First-principles data

r2SCAN+rVV10 run on MoF6 adsorbed on bare β-Si3N4(0001), coverage 0.67 per nm², reacted: split into MoF3 (on N) and 3 × F (on Si), 3 Mo-F bonds opened (remark: not checked against measurements; the surface is metastable, as it has a lower form; other products may be lower) finished: E_ads for reactive adsorption from the gas phase (negative if exothermic) = -7.36 eV
rev-vdW-DF2//r2SCAN+rVV10 run on AlEt3 adsorbed on bare bixbyite In2O3(111), coverage 0.56 per nm², reacted: split into AlC4H10 (on O) and C2H5 (on O), 1 Al-C bond opened (remark: not checked against measurements; electrons probably enter the slab's conduction band, so it's sensitive to the cell and method; counts from the monomer, though the vapour can be largely dimers; other products may be lower) finished: E_ads for reactive adsorption from the gas phase (negative if exothermic) = -3.58 eV
RPBE-D3//r2SCAN+rVV10 run on CF adsorbed on a bare anatase TiO2(101) slab, coverage 0.86 per nm², reacted: split into CO (with O from the surface, on Ti) and F (on Ti), 1 C-F bond opened (remark: not checked against measurements; electrons probably enter the slab's conduction band, so it's sensitive to the cell and method; other products may be lower) finished: E_ads for reactive adsorption from the gas phase (negative if exothermic) = -4.25 eV
rev-vdW-DF2//r2SCAN+rVV10 run on O2 on H-terminated GaN(0001) with 0.75 ML H relative to the top-layer Ga atoms, coverage 0.95 per nm², reacted: O2H (with H from the surface, on Ga) (remark: not checked against measurements; the slab has an unscreened polarization field; other products may be lower) finished: E_ads for reactive adsorption from the gas phase (negative if exothermic) = -2.29 eV